## a-Si3N4 with 4.3 NH2/nm² and 4.3 NH/nm², reaction N-H* + MoO2Br2 → N-MoOBr2(OH)*, cell footprint 1.16 nm²
ωB97M-V//r²SCAN+rVV10 results
remark: not checked against measurements; its edge-sharing tetrahedra may be unusually reactive; one patch of a glass that a learned potential made; the product is barely a minimum; the slab has a lower form
ΔE_rxn (separated reactants → adsorbed products): -0.68 eV

## bare Mo(110) slab, reaction MoCl5 → MoCl4* + Cl* at a full inhibitor layer of pivalic acid (bound by tBuCOOH → C5H9O* + O* + ½ H2; 2.6 per nm²), less one molecule per cell,, cell footprint 1.54 nm²
optB88-vdW//r²SCAN+rVV10 results
remark: not checked against measurements
ΔE_rxn (separated reactants → adsorbed products): -5.22 eV

## Ni(CO)3* → Ni(CO)2* + CO* on Ni-terminated δ-Ni2Si(100) (b < a < c)
RPBE//rev-vdW-DF2 results
remark: this method puts whole depositions too far uphill
reaction energy E_rxn, non-interacting separate adsorbates: -0.34 eV

## SiOCH, modeled as methylated amorphous SiO2 with 2.8 Si-CH3 and 1.4 OH per nm², reaction O-H* + Ru(tmm)(CO)3 → O-Ru(CO)3(tmm·H)* (Ru(tmm)(CO)3 = tricarbonyl(trimethylenemethane)ruthenium) at a full inhibitor layer of butyl(dimethylamino)dimethylsilane (bound by SiMe2(nBu)(NMe2) + H* → SiC6H15* + C2H7N; 0.7 per nm²), cell footprint 1.45 nm²
HSE06-D3(BJ)//r²SCAN+rVV10 results
remark: not checked against measurements; one patch of a glass that a learned potential made; the slab may have a lower form
ΔE_rxn (separated reactants → adsorbed products): 0.12 eV

## reaction Ni(acac)* + H* → Ni* + Hacac* on Ni/Si-terminated NiSi(111), Hacac: acetylacetone (enol), acac: acetylacetonate
RPBE//rev-vdW-DF2 results
remark: this method puts whole depositions too far uphill
reaction energy E_rxn, non-interacting separate adsorbates: 1.01 eV

## the reaction Me-amd* + O* → CH3NC(CH3)NCH2* + OH* on Ru(10-11), Me-amd: N,N'-dimethylacetamidinate
rev-vdW-DF2 results
remark: not checked against measurements
reaction energy E_rxn, non-interacting separate adsorbates: 0.26 eV

## SiOₓ (amorphous, x = 1.5, cell formula Si44O66), reaction Si-O + H2O → Si-OH + H-O of one molecule with one Si-O bond, attack on Si bonded to 4 O, cleaving one typical 1.63 Å bond to O that bridges 2 Si at 156°
rev-vdW-DF2 on r²SCAN+rVV10 geometries results
remark: the same calculation in r2SCAN+rVV10 missed its lab check on reaction energies; the glass is a bond-switching model
E(product) − E(empty glass) − E(free molecule): 0.46 eV

## AlClI2* → AlClI* + I* on Al/Co-terminated CoAl(110)
RPBE//rev-vdW-DF2 results
remark: this method puts whole depositions too far uphill; an adsorbate has partly split; a bond is so stretched that an adsorbate may be little more than its pieces
reaction energy E_rxn, non-interacting separate adsorbates: -0.55 eV